Task: estimate the PBEsol+DMFT result for CoPtAl5 [Cm].
Answer: largest screened d-shell local moment in the paramagnetic phase 0.129 Bohr magnetons, largest unscreened (instantaneous) d-shell local moment 1.354 Bohr magnetons and effective mass enhancement 1.128

Task: estimate the PBEsol+DMFT result for NaMoTl2F6 [Fm-3m] (+2% biaxial strain in the (111) plane).
Answer: largest screened d-shell local moment in the paramagnetic phase 2.861 Bohr magnetons and largest unscreened (instantaneous) d-shell local moment 2.957 Bohr magnetons

Task: estimate the PBEsol+DMFT result for MnPt₄ [I4/m, no. 87].
Answer: largest screened d-shell local moment in the paramagnetic phase 3.929 Bohr magnetons and largest unscreened (instantaneous) d-shell local moment 4.037 Bohr magnetons

Q: What does PBEsol+DMFT give for palladium ditelluride [Pnnm, no. 58]?
A: The largest screened d-shell local moment in the paramagnetic phase is 0.037 Bohr magnetons, the largest unscreened (instantaneous) d-shell local moment is 0.787 Bohr magnetons and the effective mass enhancement is 1.034.

Task: estimate the PBEsol+DMFT result for Tl₃VSe₄ [I4̄3m, no. 217].
Answer: largest screened d-shell local moment in the paramagnetic phase 0.031 Bohr magnetons and largest unscreened (instantaneous) d-shell local moment 1.760 Bohr magnetons

Task: estimate the PBEsol+DMFT result for HfRh3B [Pm-3m].
Answer: largest screened d-shell local moment in the paramagnetic phase 0.041 Bohr magnetons and largest unscreened (instantaneous) d-shell local moment 1.211 Bohr magnetons

Q: What does PBEsol+DMFT give for Ti₃Si [Cmcm, no. 63]?
A: The largest screened d-shell local moment in the paramagnetic phase is 0.256 Bohr magnetons, the largest unscreened (instantaneous) d-shell local moment is 1.667 Bohr magnetons and the effective mass enhancement is 1.232.

Task: estimate the PBEsol+DMFT result for Y₄Rh₄PbSi₃ [I4mm, no. 107].
Answer: largest screened d-shell local moment in the paramagnetic phase 0.059 Bohr magnetons, largest unscreened (instantaneous) d-shell local moment 1.196 Bohr magnetons and effective mass enhancement 1.032

Q: What does PBEsol+DMFT give for NbTaAl [Imma, no. 74]?
A: The largest screened d-shell local moment in the paramagnetic phase is 0.106 Bohr magnetons, the largest unscreened (instantaneous) d-shell local moment is 1.758 Bohr magnetons and the effective mass enhancement is 1.082.

Task: estimate the PBEsol+DMFT result for CoNi₃F₄Br₄ [Cm, no. 8] (remark: not the ground state).
Answer: largest screened d-shell local moment in the paramagnetic phase 2.913 Bohr magnetons and largest unscreened (instantaneous) d-shell local moment 2.928 Bohr magnetons

Q: What does PBEsol+DMFT give for quaternary Heusler CrFeCoGa [F-43m]?
A: The largest screened d-shell local moment in the paramagnetic phase is 1.801 Bohr magnetons, the largest unscreened (instantaneous) d-shell local moment is 2.593 Bohr magnetons and the effective mass enhancement is 2.829.

Task: estimate the PBEsol+DMFT result for Ca3NbO4 [P2/c] (on the lattice of Ca3VO4).
Answer: largest screened d-shell local moment in the paramagnetic phase 0.720 Bohr magnetons, largest unscreened (instantaneous) d-shell local moment 1.777 Bohr magnetons and effective mass enhancement 2.419

Q: What does PBEsol+DMFT give for MnNiO₂ [Cmmm, no. 65] (on the lattice of MgNiO2)?
A: The largest screened d-shell local moment in the paramagnetic phase is 4.773 Bohr magnetons and the largest unscreened (instantaneous) d-shell local moment is 4.794 Bohr magnetons.

Q: What does PBEsol+DMFT give for TiSn₂S₃Se₃ [P3m1, no. 156]?
A: The largest screened d-shell local moment in the paramagnetic phase is 0.000 Bohr magnetons and the largest unscreened (instantaneous) d-shell local moment is 1.430 Bohr magnetons.

Q: What does PBEsol+DMFT give for Hf₂MnIr [Fm3̄m, no. 225]?
A: The largest screened d-shell local moment in the paramagnetic phase is 0.120 Bohr magnetons, the largest unscreened (instantaneous) d-shell local moment is 1.740 Bohr magnetons and the effective mass enhancement is 1.158.

Task: estimate the PBEsol+DMFT result for δ1-molybdenum mononitride.
Answer: largest screened d-shell local moment in the paramagnetic phase 0.092 Bohr magnetons, largest unscreened (instantaneous) d-shell local moment 1.698 Bohr magnetons and effective mass enhancement 1.114

Q: What does PBEsol+DMFT give for SrZrNi₂ [P4/mmm, no. 123]?
A: The largest screened d-shell local moment in the paramagnetic phase is 0.047 Bohr magnetons, the largest unscreened (instantaneous) d-shell local moment is 0.981 Bohr magnetons and the effective mass enhancement is 1.149.

Q: What does PBEsol+DMFT give for Ni2In-type MnCoGe (+0.8% biaxial strain in the (10-10) plane)?
A: The largest screened d-shell local moment in the paramagnetic phase is 3.183 Bohr magnetons and the largest unscreened (instantaneous) d-shell local moment is 3.412 Bohr magnetons.

Q: What does PBEsol+DMFT give for HfV₂ [I4/mmm, no. 139]?
A: The largest screened d-shell local moment in the paramagnetic phase is 0.333 Bohr magnetons, the largest unscreened (instantaneous) d-shell local moment is 1.931 Bohr magnetons and the effective mass enhancement is 1.311.

Task: estimate the PBEsol+DMFT result for HfZrRh₂Sb₂ [R3m, no. 160].
Answer: largest screened d-shell local moment in the paramagnetic phase 0.029 Bohr magnetons and largest unscreened (instantaneous) d-shell local moment 1.169 Bohr magnetons

Task: estimate the PBEsol+DMFT result for V₆InSb [Pm3̄, no. 200].
Answer: largest screened d-shell local moment in the paramagnetic phase 0.397 Bohr magnetons, largest unscreened (instantaneous) d-shell local moment 1.961 Bohr magnetons and effective mass enhancement 1.420

Q: What does PBEsol+DMFT give for Hf₂Nb₂CN₃ [P4/mmm, no. 123]?
A: The largest screened d-shell local moment in the paramagnetic phase is 0.129 Bohr magnetons, the largest unscreened (instantaneous) d-shell local moment is 1.625 Bohr magnetons and the effective mass enhancement is 1.089.

Q: What does PBEsol+DMFT give for ScNi₄Ga [F4̄3m, no. 216]?
A: The largest screened d-shell local moment in the paramagnetic phase is 0.079 Bohr magnetons, the largest unscreened (instantaneous) d-shell local moment is 1.014 Bohr magnetons and the effective mass enhancement is 1.424.

Q: What does PBEsol+DMFT give for TiTaO₄ [I4₁md, no. 109]?
A: The largest screened d-shell local moment in the paramagnetic phase is 0.905 Bohr magnetons and the largest unscreened (instantaneous) d-shell local moment is 1.339 Bohr magnetons.